Computed values

When rhombohedral TlPbBr₃ (thallium lead bromide) (space group R3c, no. 161) is calculated with DFT-LDA, the electron effective mass is 1.12 m_e. We ran r²SCAN+D3(BJ) on tetragonal Cs₂TaOCl₅ (space group I4mm, no. 107) and found that its electron effective mass is 1.64 m_e. We ran r2SCAN meta-GGA on monoclinic Ga₂TaNbO₈ (gallium tantalum niobium oxide) (space group Cm, no. 8) (remark: doubtful) and found that its electron effective mass is 1.80 m_e. When CuHg2AlTeS3 (space group P1) is calculated with HISS+SOC, the electron effective mass is 0.17 m_e. We ran mBJ on SrBa3S4 (space group Cmmm) (remark: doubtful) and found that its electron effective mass is 0.52 m_e. We ran DFT-LDA on rhombohedral RbBrCl₂ (space group R3̄m, no. 166) and found that its electron effective mass is 0.80 m_e. When monoclinic MgHgTe₂ (magnesium mercury telluride) (space group C2/m, no. 12) is calculated with r2SCAN meta-GGA, the electron effective mass is 0.32 m_e. When tetragonal CsLiCdS₂ (cesium lithium cadmium sulfide) (space group I4̄m2, no. 119) is calculated with TM, the electron effective mass is 0.27 m_e. When orthorhombic Sr₂Ca₂AsS₂Cl (space group Imm2, no. 44) is calculated with WC (remark: doubtful), the electron effective mass is 0.39 m_e. When tetragonal Cs₂SrMnI₅Br (space group I4mm, no. 107) is calculated with DFT-LDA (remark: doubtful), the electron effective mass is 2.30 m_e. When orthorhombic Sr₃CaSe₄ (strontium calcium selenide) (space group Cmmm, no. 65) is calculated with DFT (PBEsol) (remark: doubtful), the electron effective mass is 0.37 m_e. When hexagonal KAgF₂ (potassium silver fluoride) (space group P6₃/mmc, no. 194) is calculated with DFT (PBEsol), the electron effective mass is 0.54 m_e. We ran DFT (PBEsol) on orthorhombic MgCdHgTe₃ (magnesium cadmium mercury telluride) (space group Imm2, no. 44) and found that its electron effective mass is 0.06 m_e. We ran DFT (PBEsol) on GeTiN2O (space group I4mm) and found that its electron effective mass is 0.25 m_e. We ran r2SCAN meta-GGA on rhombohedral PbGe₂Si₃N₈ (space group R3̄m, no. 166) and found that its electron effective mass is 0.30 m_e. We ran r²SCAN+D3(BJ) on triclinic GaPOSeS₂ (space group P1, no. 1) and found that its electron effective mass is 0.83 m_e.